formula, symmetry, case, functional, remark, result
ZnMe2 adsorbed on bare Rh(111), -, "coverage 1.01 per nm², reacted: split into ZnCH3 (on Rh) and CH3 (on Rh), 1 Zn-C bond opened", r²SCAN+rVV10, -, net Bader charge on the adsorbate's original atoms 0.04 e; work function change on adsorption -0.33 eV
Cl substituting for Si at the coincidence interface of B20 CoSi(001) with Ti-terminated TiN(111), -, "lowest-energy site, one solute atom per 1.15 nm², 6:15 surface unit cell match, twist angle 0°, TiN strain 1.5% and -2.4%", r2SCAN, "an idealized interface, with no sites tried inside the TiN; may not be fully relaxed; the host has moments that may be an artifact; the interface was relaxed in a higher electronic state", shortest Cl-Co distance from the solute 2.17 Å; shortest Cl-Ti distance from the solute 2.32 Å; shortest Cl-Si distance from the solute 2.67 Å; Bader charge of the Cl solute -0.80 e; Hirshfeld magnetic moment of the Cl solute 0.02 μB; Voronoi volume of the Cl solute 13.9 Å³
non-crystalline InGaZnO4 formed by cooling at 3 kelvin per picosecond, -, "O atom (bonded to 2 In and 1 Zn at 1.93 to 2.06 Å), pristine structure from quench run 1", HSE06 on r²SCAN geometries, such values missed their lab check; a learned potential made the glass, quadrupole coupling C_Q of ¹⁷O 5.28 MHz
gas-phase reaction GeHEt3 → GeEt3 + H, -, -, CCSD(T)//PBE0-D3(BJ), -, bond dissociation enthalpy at 298 K 360.3 kJ/mol
Zr-doped polar orthorhombic HfO2 (Pca2₁) with Zr on 50% of cation sites, -, "zero stress, single Hf16Zr16O64 SQS cell, homogeneous polarization switching with polar and spacer layers interchanged", r2SCAN, not checked against measurements; another path to the same state is lower, switching barrier 70.6 meV per formula unit
alpha-Al2O3, -, Na(Al) defect, HSE06, -, "distance from the Na atom to its nearest neighbour, O (charge 0) 1.94 Å; displacement of the Na atom from the lattice site (charge 0) 0.32 Å; distance from the Na atom to its nearest neighbour, O (charge -1) 2.03 Å; displacement of the Na atom from the lattice site (charge -1) 0.18 Å; distance from the Na atom to its nearest neighbour, O (charge -2) 2.03 Å; displacement of the Na atom from the lattice site (charge -2) 0.15 Å"
rearranged model of free-OH-bearing amorphous SiO2 with HF adsorbed at an areal density of 0.7 nm⁻², -, 1.45 nm² slab cell, r²SCAN+rVV10, "a rebuilt layer, which a real surface needn't reach; one patch of a glass that a learned potential made", mean Bader charge before the modification (surface Si bonded to 1 F of the added atoms) 3.32 e; mean Bader charge after the modification (surface Si bonded to 1 F of the added atoms) 3.37 e; mean length of the intact back bonds to O before the modification (surface Si bonded to 1 F of the added atoms) 1.641 Å; mean length of the intact back bonds to O after the modification (surface Si bonded to 1 F of the added atoms) 1.625 Å
monoclinic ZrO2, P21/c, Cu on Zr's site, DD-RSH-CAM, less sure for a partly filled d or f shell; this method missed its lab check, transition level above valence band (+1/0) 1.92 eV; transition level below conduction band (+1/0) 4.37 eV; transition level above valence band (0/-2) 1.97 eV; transition level below conduction band (0/-2) 4.32 eV; transition level above valence band (-2/-3) 5.59 eV; transition level below conduction band (-2/-3) 0.70 eV
excess Li atom in non-crystalline ZrO2, -, "q = +1, ensemble mean over amorphous models, lowest-energy site in each", r2SCAN, this method missed its lab check; a learned potential made the glass, distance from Li to its nearest atom 2.00 Å
amorphous indium gallium zinc oxide with an atomic ratio of In:Ga:Zn = 2:3:1, -, "O atom (bonded to 2 Ga and 2 Zn; 2.93 Å from the defect) at interstitial H (charge +1; as a hydroxyl; nearest metals Ga at 2.4 Å, Ga at 2.7 Å, In at 2.7 Å, Zn at 2.8 Å and Ga at 2.9 Å)", r2SCAN, "not checked against measurements; a learned potential made the glass; without the cell's charged background, about 0.2 eV higher per unit of positive charge; with the core hole its sign may differ", initial-state O 1s binding-energy shift (relative to its element's mean in the defect-free film) 0.14 eV; initial-state O 1s binding-energy shift (relative to the same atom without the defect) 0.04 eV
Ni(CO)3···SiH2Cl2 precursor complex on the gas-phase oxidative-addition pathway to Ni(SiH2Cl)Cl(CO)3, -, singlet spin state, ωB97X-D3(BJ), -, Si-Cl distance (bond that the reaction breaks) 2.07 Å; Si-Cl Mayer bond order (bond that the reaction breaks) 1.12; Ni-Si distance (bond that the reaction forms) 2.32 Å; Ni-Si Mayer bond order (bond that the reaction forms) 0.59; Ni-Cl distance (bond that the reaction forms) 3.37 Å; Ni-Cl Mayer bond order (bond that the reaction forms) 0.04
an isolated pair of neutral Mn and Y atoms, -, "lowest electronic state found, the interaction energy over the bare nuclei's repulsion", scalar-relativistic r²SCAN, not checked against measurements, screening function (0.25 Å apart) 0.178; screening function (0.3 Å apart) 0.142; screening function (0.35 Å apart) 0.110; screening function (0.4 Å apart) 0.0870; screening function (0.45 Å apart) 0.0703; screening function (0.5 Å apart) 0.0573
gaseous ScOBr, -, name: bromooxoscandium, B2GP-PLYP-D3(BJ)//ωB97X-D3(BJ), not checked against measurements, adiabatic ionization energy 9.63 eV; vertical electron affinity 1.26 eV; adiabatic electron affinity 1.40 eV; anion vertical detachment energy 1.43 eV
homogeneous gas reaction in which SiF4 and BH3 swap ligands to yield SiHF3 and BH2F, -, -, ωB97X-D3(BJ), -, Si-F distance (reacting bond in the first reactant) 1.57 Å; Si-F Mayer bond order (reacting bond in the first reactant) 1.20; Hirshfeld charge on the Si in the first reactant 0.69 e; B-H distance (reacting bond in the second reactant) 1.20 Å; B-H Mayer bond order (reacting bond in the second reactant) 0.98; Hirshfeld charge on the B in the second reactant 0.18 e
the product complex of the gas-phase ligand exchange Rh(hfac)(CO)2 + AlH3 → RhH(CO)2 + AlH2(hfac), -, singlet; hfac: hexafluoroacetylacetonate, ωB97X-D3(BJ), -, Al-O distance (bond that the reaction forms) 1.88 Å; Al-O Mayer bond order (bond that the reaction forms) 1.30
rock-salt MgO, -, "B(Mg)-H(i) complex, charge 0, atom: O with 1 B at 1.56 Å and 5 Mg at 2.07 to 2.32 Å, 1.6 Å from the defect", r2SCAN, -, Bader charge of O (ground state) -1.66 e; change in the Bader charge of O (from the perfect crystal) 0.01 e
"clean, 2×1-reconstructed (001) face of silicon", -, "band of the bend of SiH bonded to three Si (2 modes per cell) at the reacting site after the step SbH3(g) → SbH2* + H* (at the two atoms of one dimer (bare Si and bare Si)), 2.4 nm² per periodic cell", PBEsol, the product may have lower forms, harmonic wavenumber (intensity-weighted mean) 586 cm-1
Al(N(CH3)2)(CH3) adsorbed on W(110), -, -, rev-vdW-DF2, -, net Bader charge on the adsorbate 0.24 e; work function change on adsorption (one adsorbate per 1.14 nm²) -0.63 eV; highest harmonic wavenumber of the adsorbate 3026 cm-1
gas-phase reaction GaCl2(OMe) → GaHCl2 + HCHO, -, -, ωB97M-V//PBE0-D3(BJ), not checked against measurements, activation enthalpy at 298 K (one step) 159.3 kJ/mol; Gibbs energy of activation at 298 K and 1 bar (one step) 164 kJ/mol; Gibbs energy of activation at 500 K and 1 bar (one step) 166 kJ/mol; Gibbs energy of activation at 700 K and 1 bar (one step) 167 kJ/mol
Ta-site Na in amorphous Ta4N5, -, averaged over sites, PBEsol on r²SCAN geometries, not checked against measurements; a learned potential made the glass, substitution energy (against bulk Na and bulk Ta) 1.51 eV
the aqueous cleavage of the Ge-Si bond of GeH2(SiH3)-SiH3 (a cluster model of SiGe) by water (helped by ethylenediamine), -, "3 further explicit waters, etchant at 1 mol/L, direct path with no adduct", ωB97M-V/SMD//B3LYP-D4, "this method missed its lab check; no saddle was found, so a constrained structure stands in for it", "Gibbs energy of the first transition state relative to the separated reactants (Ge-O forms and Ge-Si breaks, 25 °C) 141.5 kJ/mol"
"NH2⁻ formation from gaseous NbO(NH2)2 by electron-induced ion-pair dissociation, leaving NbO(NH2)⁺", -, -, ωB97M-V//ωB97X-D3(BJ), not checked against measurements, thermochemical threshold energy at 0 K 10.70 eV
Si–Si bond breaking by F⁻ attack on Si(SiH3)(OH)F-SiH3 in water (cluster model for Si), -, "associative attack at 1 molar etchant, with 3 more water molecules included explicitly", PBE0-D3(BJ)/SMD//B3LYP-D4, this method missed its lab check, "Gibbs energy barrier at 25 °C (largest rise from the reactants or any minimum reached first) 47.9 kJ/mol; log10 of the Eyring rate per bond in s⁻¹ (25 °C, 1 mol/L of etchant) 4.4"
bare (111) face of platinum, -, "reaction MoCl5 → MoCl4* + Cl* at a full inhibitor layer of ethanol (bound by EtOH → C2H5O* + ½ H2; 4.2 per nm²), less one molecule per cell,, in-plane cell area 1.67 nm²", optB88-vdW//r²SCAN+rVV10, "not checked against measurements; the inhibitors move aside, over an unknown barrier", reaction energy (from the separated reactants to the adsorbed products) -1.41 eV
an isolated pair of neutral O and S atoms, -, "lowest electronic state found, classical scattering by the repulsive part of the potential, by centre-of-mass energy", scalar-relativistic Hartree-Fock, not checked against measurements, momentum-transfer cross section (at 100 eV) 2.01 Å²; momentum-transfer cross section (at 300 eV) 1.18 Å²; momentum-transfer cross section (at 1000 eV) 0.486 Å²; momentum-transfer cross section (at 3000 eV) 0.193 Å²
scission of surface-bound P(CH3)3 into surface-bound P(CH3)2 and CH3 on Cu(111), -, -, rev-vdW-DF2, this method missed its lab check, activation barrier from the adsorbed reactant 1.66 eV; energy of the transition state relative to the gas-phase reactant 0.20 eV
gaseous BMe(NH2)2, -, -, PBE0-D3(BJ), -, B-C distance (centre to ligand) 1.581 Å; B-N distance (centre to ligand) 1.416 Å; intrinsic atomic orbital charge on the central B 0.40 e; Bader charge on the central B 2.17 e
gas-phase reaction CH3I → CH3 + I, -, -, a collision-limit estimate on r²SCAN-D4//PBE0-D3(BJ), not checked against measurements, log10 of an upper bound on the high-pressure rate constant in s⁻¹ (200 °C) -7.4; log10 of an upper bound on the high-pressure rate constant in s⁻¹ (300 °C) -3.2; log10 of an upper bound on the high-pressure rate constant in s⁻¹ (400 °C) -0.3
gas-phase dissociative electron attachment e⁻ + Si(nPr)Cl2 → SiCl2 + nPr⁻, -, -, r²SCAN-D4//ωB97X-D3(BJ), not checked against measurements, thermochemical threshold energy at 0 K 2.20 eV
the gas-phase dissociation GeCl3(SMe)⁻ → GeCl3⁻ + SMe, -, -, ωB97M-V//ωB97X-D3(BJ), not checked against measurements, dissociation energy at 0 K 0.76 eV
Mo(110) (clean surface), -, "ordered monolayer of the thiol C10H5F17S (R-SH → RS* + ½ H2, R = 1H,1H,2H,2H-perfluorodecyl), packing density 2.86 molecules/nm², 1 per supercell", BEEF-vdW on rev-vdW-DF2 geometries, not checked against measurements, "reaction energy per molecule (from the uncoated surface and the gas, negative if favourable) -3.06 eV; work function of the uncoated surface 4.79 eV"
"Ge,Ti-codoped polar orthorhombic ZrO2 (Pca2₁) with 3.12% Ge and 3.12% Ti on the cation sites", -, "fully relaxed, single Zr30GeTiO64 SQS", r2SCAN, not checked against measurements, Hill bulk modulus 179 GPa; Hill shear modulus 93 GPa